Simulation summary

surface reaction between WO₂Cl₂* and AlH₃* giving AlH₃Cl* and WO₂Cl* on tungsten (110); harmonic transition-state theory on r2SCAN+rVV10//rev-vdW-DF2 (remark: the same calculation in rev-vdW-DF2 missed its lab check on barriers; a pose with a barely broken bond is lower); log10 of the forward rate constant in s⁻¹ (200 °C, per site at unit coverages): -0.1; log10 of the forward rate constant in s⁻¹ (300 °C, per site at unit coverages): 2.1; log10 of the forward rate constant in s⁻¹ (400 °C, per site at unit coverages): 3.6
reaction Ru(tmm)(CO)3* → Ru(CH2C(CH)CH2)(CO)3* + H* on Ru/Si-terminated CsCl-type RuSi(110) precovered with 2.4 tmm per nm², 1.7 nm² cell, tmm: trimethylenemethane; harmonic transition-state theory on optB88-vdW//rev-vdW-DF2 (remark: the same calculation in rev-vdW-DF2 missed its lab check on clean surfaces' barriers; may be too fast, as any rise to the separated fragments isn't counted); log10 of the forward rate constant in s⁻¹ (200 °C): -0.5; log10 of the forward rate constant in s⁻¹ (300 °C): 1.7; log10 of the forward rate constant in s⁻¹ (400 °C): 3.3; log10 of the reaction probability per collision from the gas (300 °C, if the layer doesn't block it): -8.9
reaction RhCp(CO)* → Rh(CO)* + (Cp)* on Rh(111); harmonic transition-state theory on r2SCAN+rVV10//rev-vdW-DF2 (remark: the same calculation in rev-vdW-DF2 missed its lab check on barriers; DFT didn't follow the whole path; the slab's lower magnetic state isn't used); log10 of the forward rate constant in s⁻¹ (200 °C): 4.4; log10 of the forward rate constant in s⁻¹ (300 °C): 6.0; log10 of the forward rate constant in s⁻¹ (400 °C): 7.1; log10 of the backward rate constant in s⁻¹ (300 °C, per site at unit coverages): 5.6
*C₂H₅ → *C₂H₄ + *H on Al₃Ti(110) (Al-terminated); harmonic transition-state theory on rev-vdW-DF2 (remark: this method missed its lab check on barriers); log10 of the forward rate constant in s⁻¹ (200 °C): 0.5; log10 of the forward rate constant in s⁻¹ (300 °C): 2.6; log10 of the forward rate constant in s⁻¹ (400 °C): 4.1; log10 of the backward rate constant in s⁻¹ (300 °C, per site at unit coverages): 7.5
*Al(C₂H₅)F → *Al(C₂H₅) + *F on RuAl(100) (Al-terminated); harmonic transition-state theory on optB88-vdW//rev-vdW-DF2 (remark: the same calculation in rev-vdW-DF2 missed its lab check on barriers); log10 of the forward rate constant in s⁻¹ (200 °C): 4.5; log10 of the forward rate constant in s⁻¹ (300 °C): 6.0; log10 of the forward rate constant in s⁻¹ (400 °C): 7.0; log10 of the backward rate constant in s⁻¹ (300 °C, per site at unit coverages): 10.8
surface reaction SiH₂I_ads → SiHI_ads + H_ads on single-crystal Cu(111); harmonic transition-state theory on r2SCAN+rVV10//rev-vdW-DF2 (remark: the same calculation in rev-vdW-DF2 missed its lab check on barriers); log10 of the forward rate constant in s⁻¹ (200 °C): 5.4; log10 of the forward rate constant in s⁻¹ (300 °C): 6.6; log10 of the forward rate constant in s⁻¹ (400 °C): 7.4; log10 of the backward rate constant in s⁻¹ (300 °C, per site at unit coverages): 8.2
reaction of adsorbed TaF₅ with adsorbed H to form adsorbed TaF₄ and HF on the N-terminated (101̄1) surface of ε-TaN; harmonic transition-state theory on RPBE//rev-vdW-DF2 (remark: a lower path, on which other bonds change too, may exist; only an estimate, as no saddle converged; a reactant or product has no intact minimum); log10 of the forward rate constant in s⁻¹ (200 °C, per site at unit coverages): -18.8; log10 of the forward rate constant in s⁻¹ (300 °C, per site at unit coverages): -13.1; log10 of the forward rate constant in s⁻¹ (400 °C, per site at unit coverages): -9.1
the reaction CH* → C* + H* on Ir(111) precovered with 7.8 CH per nm², 1.03 nm² cell; harmonic transition-state theory on r2SCAN+rVV10//rev-vdW-DF2 (remark: the same calculation in rev-vdW-DF2 missed its lab check on clean surfaces' barriers); log10 of the forward rate constant in s⁻¹ (200 °C): 1.1; log10 of the forward rate constant in s⁻¹ (300 °C): 3.2; log10 of the forward rate constant in s⁻¹ (400 °C): 4.8; log10 of the backward rate constant in s⁻¹ (300 °C, per site at unit coverages): 9.0
AlF₂I* → AlFI* + F* on Al/Ni-terminated NiAl(110); harmonic transition-state theory on optB88-vdW//rev-vdW-DF2 (remark: the same calculation in rev-vdW-DF2 missed its lab check on barriers; a bond is so stretched that an adsorbate may be little more than its pieces); log10 of the forward rate constant in s⁻¹ (200 °C): 5.6; log10 of the forward rate constant in s⁻¹ (300 °C): 6.8; log10 of the forward rate constant in s⁻¹ (400 °C): 7.7
the reaction Ru(cyclo[C(CH2CH2)CHCHCHCH])* → Ru* + cyclo[C(CH2CH2)CHCHCHCH]* on Ru(10-11); harmonic transition-state theory on RPBE//rev-vdW-DF2 (remark: DFT didn't follow the whole path); log10 of the forward rate constant in s⁻¹ (200 °C): -8.7; log10 of the forward rate constant in s⁻¹ (300 °C): -5.1; log10 of the forward rate constant in s⁻¹ (400 °C): -2.5; log10 of the backward rate constant in s⁻¹ (300 °C, per site at unit coverages): -2.0
SiBrCH₃* → SiCH₃* + Br* on Si-terminated TiSi(210) (b < c < a); harmonic transition-state theory on rev-vdW-DF2 (remark: this method missed its lab check on barriers); log10 of the forward rate constant in s⁻¹ (200 °C): 10.7; log10 of the forward rate constant in s⁻¹ (300 °C): 11.0; log10 of the forward rate constant in s⁻¹ (400 °C): 11.2; log10 of the backward rate constant in s⁻¹ (300 °C, per site at unit coverages): 12.3
AlHCl₂* dissociation to AlHCl* + Cl* on the (110) face of the γ phase of TiAl, Al-terminated; harmonic transition-state theory on rev-vdW-DF2 (remark: this method missed its lab check on barriers); log10 of the forward rate constant in s⁻¹ (200 °C): 8.9; log10 of the forward rate constant in s⁻¹ (300 °C): 9.6; log10 of the forward rate constant in s⁻¹ (400 °C): 10.1; log10 of the backward rate constant in s⁻¹ (300 °C, per site at unit coverages): 11.7; log10 of the reaction probability per collision from the gas (300 °C): 0.0